Simulation summary

Crystal & Space group & Functional & Shear elastic modulus [GPa] & Modulus of elasticity [GPa] \\
\hline
trigonal CsTi$_9$B$_{12}$Sb$_6$ & #162 & r2SCAN+rVV10 & 36 & 94 \\
SnAs2O7 & P21/c & DFT (r2SCAN) & 35 & 81 \\
tetragonal Mg$_9$Sb$_2$PN$_3$ & #123 & DFT (r2SCAN) & 72 & 171 \\
triclinic Pb$_7$SnTe$_8$ & #2 & r2SCAN+rVV10 & 28 & 69 \\
KNi4P3 & P4/mmm & DFT (PBEsol) & 33 & 86 \\
rhombohedral LiLa$_2$FeO$_6$ & #148 & r2SCAN+U & 65 & 166 \\
orthorhombic Cs$_2$LiAlAs$_2$ & #64 & r2SCAN+rVV10 & 19 & 45 \\
orthorhombic La$_3$AlTe$_6$ & #36 & DFT (r2SCAN) & 17 & 45 \\
orthorhombic ErPt & #63 & DFT (r2SCAN) & 37 & 100 \\
orthorhombic MgSc$_2$Se$_4$ & #74 & DFT (r2SCAN) & 37 & 92 \\
tetragonal Ba$_6$Hf$_4$O$_{13}$ & #123 & DFT (r2SCAN) & 69 & 174 \\
Tl2Ce2O7 & Fd-3m & DFT (r2SCAN) & 40 & 110 \\
tetragonal Cu$_2$ZnO$_4$ & #141 & r2SCAN+U & 40 & 106 \\
rhombohedral ZrB & #166 & r2SCAN+rVV10 & 95 & 237 \\
monoclinic BaCo$_2$Si$_2$ & #14 & DFT (r2SCAN) & 50 & 129 \\
ilmenite-type MnSnO3 & R-3 & r2SCAN+U & 57 & 152 \\
Mg4N2Se & Fd-3m & r2SCAN+rVV10 & 46 & 119 \\
monoclinic ordered Cs$_{0.5}$Li$_{0.5}$AlTeS & #12 & r2SCAN+rVV10 & 7 & 18 \\
trigonal HfSb$_6$SiTe$_{12}$ & #156 & r2SCAN+rVV10 & 18 & 46 \\
vulcanite CuTe & Pmmn & r2SCAN+D4 & 15 & 39 \\
monoclinic ordered Mg$_{0.4}$Cd$_{0.2}$Zn$_{0.4}$S & #5 & DFT (r2SCAN) & 25 & 66 \\
rhombohedral InNbO$_3$ & #148 & r2SCAN+rVV10 & 22 & 55 \\
NASICON-type NaMo$_2$(PO$_4$)$_3$ & - & r2SCAN+rVV10 & 50 & 132 \\
monoclinic Mn$_5$Co$_3$B$_{32}$ & #10 & DFT (r2SCAN) & 217 & 516 \\